First-principles data

When the rubidium indium sulfide RbInS₂ (space group C2/c, No. 15) (structure from r2SCAN with the rVV10 vdW correction) is calculated with DD-RSH-CAM with spin-orbit coupling, the computed smallest valence-to-conduction band separation at the same k-point is 4.25 eV.
We ran DFT-PBE on topaz-OH (Al₂SiO₆H₂) (space group Pnma, No. 62) and found that its computed bandgap energy is 5.2 eV.